## m-hafnium oxide, hafnium–oxygen divacancy, O site surrounded by 3 Hf atoms averaging 2.08 Å away, m_tot(q = -2) = 0 μB, m_tot(q = -3) = 1 μB, q = -2 not in its ground-state configuration
HISS results
remark: such barriers missed their lab check, and real ones can be far lower
classical barrier for electron capture at charge state -2 (configuration-coordinate diagram): 0.01 eV
Eb (Marcus), electron capture, q = -2: 0.02 eV